* TaWC2 (C2/m): PET-MAD-S 1.6 (machine-learned potential) heat of formation -0.26 eV atom⁻¹
* NiCo2Rh (Pmm2): DFT-r2SCAN (remark: doubtful: it includes the strain energy of another functional's geometry) heat of formation 0.01 eV atom⁻¹